Q: What does r²SCAN give for ScGaAl (P-6m2)?
A: The quadrupole coupling size (Ga) is 27.8 MHz, the highest NQR line (Ga) is 13.9 MHz, the field gradient Vzz (Al) is 1.12 ×10²¹ V/m², the field gradient's asymmetry (Al) is 0.00, the quadrupole coupling size (Al) is 3.98 MHz and the highest NQR line (Al) is 1.19 MHz.

Task: estimate the r²SCAN+rVV10 result for MnTa2S6 (P-1).
Answer: quadrupole coupling size (Ta) 664 MHz and highest NQR line (Ta) 131 MHz

Q: What does r²SCAN+U give for MnGeO4 (Cmmm)?
A: The quadrupole coupling size (Ge) is 16.5 MHz and the highest NQR line (Ge) is 2.68 MHz.

Task: estimate the r²SCAN result for HfTaFe2 (P4/mmm).
Answer: quadrupole coupling size (Ta) 324 MHz, highest NQR line (Ta) 69.0 MHz, field gradient Vzz (Fe) -0.44 ×10²¹ V/m² and field gradient's asymmetry (Fe) 0.61